{"compound": "Bi₂MgPdO₆", "space_group": "P2₁/c, #14", "method": "r²SCAN", "me* along c [m_e]": 0.83, "me*[010] [m_e]": 1.1, "me* (⊥ bc) [m_e]": 1.1}
{"compound": "AgCuPSe4", "space_group": "I-4", "method": "r2SCAN+rVV10", "elastic modulus c11 [GPa]": 39.3, "elastic modulus c12 [GPa]": 29.4, "elastic modulus c13 [GPa]": 32.6, "elastic modulus c33 [GPa]": 44.1, "elastic modulus c44 [GPa]": 9.6, "elastic modulus c66 [GPa]": 11.9}
{"compound": "Rh₆SnSb", "space_group": "Fm3̄m, #225", "method": "r²SCAN", "elastic modulus c11 [GPa]": 318, "elastic modulus c12 [GPa]": 178, "elastic modulus c44 [GPa]": 123}
{"compound": "Na2BaNp2O7", "space_group": "I4/mmm", "method": "r2SCAN+U", "net magnetic moment μ [Bohr magnetons per atom]": 0.00}
{"compound": "Sc₂Al₃", "space_group": "Fdd2, #43", "method": "r²SCAN", "ε″ (interband, 3 eV)": 12, "ε″ (interband, 5 eV)": 12}
{"compound": "IrPtSb₄", "space_group": "P2₁/c, #14", "method": "r²SCAN", "average interband dielectric loss factor ε″ over the 800–2500 nm band": 15}
{"compound": "CoP₃O₉", "space_group": "P2₁2₁2₁, #19", "method": "r2SCAN+U", "net magnetic moment μ [Bohr magnetons per atom]": 0.00}
{"compound": "C13H9N5O2", "space_group": "P-1", "method": "HSE", "calculated band-gap energy [eV]": 2.94}
{"compound": "ScPd₂Cu₂", "space_group": "C2/m, #12", "method": "r²SCAN", "real part of the dielectric function at 633 nm": 1.8, "imaginary permittivity ε″ at 633 nm": 17}
{"compound": "Hf2Ru5InB2", "space_group": "P4/mbm", "method": "r²SCAN", "ε″ (interband, 0.5 eV)": 51, "ε″ (interband, 0.75 eV)": 27, "ε″ (interband, 1 eV)": 22, "ε″ (interband, 1.25 eV)": 22, "ε″ (interband, 1.5 eV)": 17, "ε″ (interband, 2 eV)": 16}
{"compound": "YCuAsO", "space_group": "P4/nmm, #129", "method": "r²SCAN", "energy width ΔE of the hyperbolic window [eV]": 0.66, "average interband dielectric loss factor ε″ over the 800–2500 nm band": 7.6}
{"compound": "Ti5VRu6", "space_group": "Immm", "method": "r²SCAN", "resistivity × MFP, worst axis [×10⁻¹⁶ Ω m²]": 19.0}
{"compound": "Sc6NiSi2", "space_group": "P-62m", "method": "r²SCAN", "ε″ (interband, 3 eV)": 12, "ε″ (interband, 5 eV)": 7.2}
{"compound": "YbIrSn", "space_group": "P6̄2m, #189", "method": "r²SCAN", "volume [Å³/atom]": 20.8}
{"compound": "LaCoN₃", "space_group": "C2/m, #12", "method": "r2SCAN shifted to the HSE06 gap", "principal refractive index at 589 nm (16° from a)": 2.90, "refractive index for 589 nm light polarised parallel to the b-axis": 2.90, "n (λ = 589 nm, E at 29° to c)": 4.84}
{"compound": "BaCa₅Zn₄", "space_group": "P4/mmm, #123", "method": "r²SCAN", "resistivity × MFP, worst axis [×10⁻¹⁶ Ω m²]": 25.8}
{"compound": "Ga2VMoO6", "space_group": "C2/c", "method": "r2SCAN+U", "unsigned quadrupole coupling constant (QCC) of V [MHz]": 7.66, "highest V NQR frequency [MHz]": 1.64, "principal component of the electric field gradient at the molybdenum site [×10²¹ V/m²]": 2.72, "Mo-site field-gradient asymmetry parameter": 0.80, "unsigned quadrupole coupling constant (QCC) of Mo [MHz]": 1.45, "highest Mo NQR frequency [MHz]": 0.395}
{"compound": "HfZrO₄", "space_group": "Cmmm, #65", "method": "r²SCAN", "unsigned quadrupole coupling constant (QCC) of Zr [MHz]": 27.3, "highest Zr NQR frequency [MHz]": 7.41}
{"compound": "Sc3Pd3Ge2Si", "space_group": "P-62m", "method": "r²SCAN", "abs. cross section per particle volume (small sphere in water, 400–700 nm) [μm²/μm³]": 15, "abs. cross section per particle volume (small sphere in water, 700–1350 nm) [μm²/μm³]": 7.2}
{"compound": "RhPdZnSn", "space_group": "I4̄m2, #119", "method": "r²SCAN", "R at λ = 450 nm [%]": 44, "R at λ = 550 nm [%]": 39, "R at λ = 633 nm [%]": 45, "R at λ = 650 nm [%]": 47}
{"compound": "C₁₆H₁₇NO₄S₂", "space_group": "P1̄, #2", "method": "r2SCAN+rVV10 shifted to the HSE06 gap", "n∞": 1.86, "electronic part of the relative permittivity (εel)": 3.47, "real part of the complex refractive index at 589 nm": 1.94, "Δn(λ → ∞)": 0.369, "Δn(589 nm)": 0.466, "Abbe number": 12}
{"compound": "ThV₂O₆", "space_group": "C2/m, #12", "method": "HSE", "largest sphere-integrated V moment magnitude [Bohr magnetons]": 0.79}
{"compound": "Ac₂NI₂Cl", "space_group": "Ibam, #72", "method": "r2SCAN + SOC", "valence-band spin splitting Δv [meV]": 0.00, "k-linear spin-splitting coefficient of the valence band [eV Å]": 0.00, "CB spin splitting [meV]": 0.00, "conduction-band spin-splitting constant α [eV Å]": 0.00}
{"compound": "Li₄TmY₃Te₈", "space_group": "R3̄m, #166", "method": "r2SCAN+rVV10", "remark": "4f levels left out", "calculated band-gap energy [eV]": 1.26}